DFT results

compound & symmetry & theory & bulk elastic modulus [GPa] \\
\hline
ordered Cs0.5K0.5HI2 & I422 & DFT (PBEsol) & 10 \\
Cd3ZnTe4 & R3m & DFT (PBEsol) & 43 \\
PtPbBiO6 & P312 & SG4 & 83 \\
ordered Hf1.5Zr0.5MoN3 & P-6m2 & DFT (PBEsol) & 296 \\
ZrAgGa & F-43m & DFT (PBEsol) & 113 \\
Al3As2P & Imm2 & MACE-MPA-0+D3(BJ) (machine-learned potential) & 94 \\
Ti4ZrV3Ge4 & I-42m & DFT (PBEsol) & 150 \\
HfTaNiSi3 & Amm2 & MACE-MPA-0 (machine-learned potential) & 145 \\
Ca2Rh3Sb & R-3m & PET-OMAD-S (machine-learned potential) & 115 \\
PbSi5 & C2/m & hybrid DFT (HSE06) & 79 \\
SbTeSe & C2/m & PET-OMAD-S (machine-learned potential) & 30 \\
BaHfAs2O8 & C2/m & MACE-MPA-0 (machine-learned potential) & 52 \\